{"compound": "Ti5Pt4Pd", "space_group": "P4/mmm", "system": "(110) surface, 7.9 Å film", "method": "r2SCAN+D3(BJ)-ATM+SOC", "remark": "doubtful: it includes the strain energy of another functional's geometry", "E_surf [J/m²]": 2.4}
{"compound": "(11-20)-oriented CaZrP2 surface", "space_group": "R3m", "system": "9.4-Å-thick slab", "method": "PBEsol", "E_surf [J/m²]": 1.3}
{"compound": "(110)-oriented ordered ZrIn0.5Al0.5 surface", "space_group": "P4/mmm", "system": "8.6-Å-thick slab", "method": "HISS", "remark": "doubtful: it includes the strain energy of another functional's geometry", "E_surf [J/m²]": 1.6}
{"compound": "(010)-oriented MgLa2RhO6 surface", "space_group": "P21/c", "system": "8.4-Å-thick slab", "method": "r2SCAN", "E_surf [J/m²]": 1.4}
{"compound": "(100)-oriented SrAg4 surface", "space_group": "I4/mmm", "system": "6.4-Å-thick slab", "method": "PET-OMAD-S (machine-learned potential)", "E_surf [J/m²]": 0.8}
{"compound": "CuIn5", "space_group": "I4/mcm", "system": "(100) surface, 3.5 Å film", "method": "PBEsol", "E_surf [J/m²]": 0.6}
{"compound": "(110)-oriented HfPdCuIn surface", "space_group": "F-43m", "system": "11.3-Å-thick slab", "method": "PBEsol", "E_surf [J/m²]": 1.7}
{"compound": "(11-20)-oriented LaZnPS surface", "space_group": "R-3m", "system": "8.6-Å-thick slab", "method": "r2SCAN+SOC", "remark": "doubtful: it includes the strain energy of another functional's geometry", "E_surf [J/m²]": 0.5}
{"compound": "Pt2Ni2Cu5Al", "space_group": "C2", "system": "(100) surface, 4.2 Å film", "method": "PBEsol", "E_surf [J/m²]": 1.8}
{"compound": "(110)-oriented Ti2NbSb surface", "space_group": "P4/mmm", "system": "9.7-Å-thick slab", "method": "r2SCAN+SOC", "E_surf [J/m²]": 1.4}
{"compound": "(10-11)-oriented La4Ga2Al surface", "space_group": "R-3m", "system": "4.4-Å-thick slab", "method": "r2SCAN+D3(BJ)", "E_surf [J/m²]": 1.0}
{"compound": "(100)-oriented ordered In0.6Ga0.4Sb surface", "space_group": "I-4m2", "system": "9.0-Å-thick slab", "method": "LDA", "remark": "doubtful: it includes the strain energy of another functional's geometry", "E_surf [J/m²]": 0.5}
{"compound": "(010)-oriented TiGa2F8 surface", "space_group": "C2/m", "system": "10.3-Å-thick slab", "method": "PBEsol", "E_surf [J/m²]": 0.4}
{"compound": "(110)-oriented AgCu9 surface", "space_group": "P4/m", "system": "12.2-Å-thick slab", "method": "r2SCAN", "E_surf [J/m²]": 1.8}
{"compound": "(010)-oriented Mo2RuTe4 surface", "space_group": "P-1", "system": "13.9-Å-thick slab", "method": "PET-OMAD-S (machine-learned potential)", "E_surf [J/m²]": 0.3}
{"compound": "LaPtAuGa2", "space_group": "P4/nmm", "system": "(110) surface, 8.7 Å film", "method": "HSE06", "remark": "doubtful: it includes the strain energy of another functional's geometry", "E_surf [J/m²]": 1.2}
{"compound": "Hf3TaNb2C6", "space_group": "C2/m", "system": "(010) surface, 4.8 Å film", "method": "r2SCAN+SOC", "remark": "doubtful: it includes the strain energy of another functional's geometry", "E_surf [J/m²]": 3.7}
{"compound": "(010)-oriented ordered Mg0.5Cd0.5S0.5Se0.5 surface", "space_group": "Cm", "system": "4.2-Å-thick slab", "method": "HISS", "remark": "doubtful: it includes the strain energy of another functional's geometry", "E_surf [J/m²]": 0.4}
{"compound": "(100)-oriented KNaSmNbO5 surface", "space_group": "P4/nmm", "system": "5.6-Å-thick slab", "method": "PBEsol", "E_surf [J/m²]": 0.7}
{"compound": "(100)-oriented AgCu2Al2 surface", "space_group": "P4/mbm", "system": "7.1-Å-thick slab", "method": "PBEsol", "E_surf [J/m²]": 1.3}
{"compound": "Zn2HfO4", "space_group": "Pbam", "system": "(010) surface, 9.6 Å film", "method": "r2SCAN", "E_surf [J/m²]": 0.5}
{"compound": "(100)-oriented MgScZr surface", "space_group": "P4/nmm", "system": "8.0-Å-thick slab", "method": "HSE06", "remark": "doubtful: it includes the strain energy of another functional's geometry", "E_surf [J/m²]": 1.4}
{"compound": "(100)-oriented Ag8Ga surface", "space_group": "I4/mmm", "system": "8.5-Å-thick slab", "method": "r2SCAN", "E_surf [J/m²]": 1.1}
{"compound": "(11-20)-oriented Ti4InSbN2 surface", "space_group": "P-6m2", "system": "6.3-Å-thick slab", "method": "r2SCAN", "E_surf [J/m²]": 1.5}